Simulation summary

Crystal & Space group & Functional & Color coordinate difference a* − b* \\
\hline
Sc$_{3}$Ge$_{4}$ & #63 & DFT-r2SCAN & 2.9 \\
Y$_{5}$Sb$_{3}$ & #193 & DFT-r2SCAN & 3.5 \\
Y$_{3}$MgAl$_{2}$ & #164 & r2SCAN+rVV10 & 0.9 \\
orthorhombic rhodium silicide & - & DFT-r2SCAN & 5.8 \\
ordered Hf$_{0.5}$Zr$_{2.5}$N$_{2}$ & #12 & DFT-r2SCAN & -9.0 \\
CaRhBi$_{2}$ & #129 & DFT-r2SCAN & -18.6 \\
Y$_{3}$Zr$_{2}$N$_{4}$ & #164 & DFT-r2SCAN & -37.3 \\
NbNi$_{4}$ & #74 & DFT-r2SCAN & -3.4 \\
ZrNbN$_{2}$ & #123 & DFT-r2SCAN & -15 \\
Hf$_{3}$Si$_{2}$ & #127 & DFT-r2SCAN & -3.8 \\
HfTi$_{4}$N$_{4}$ & #87 & DFT-r2SCAN & -13.6 \\
La$_{5}$Sn$_{2}$Bi$_{2}$ & #64 & DFT-r2SCAN & -1.5 \\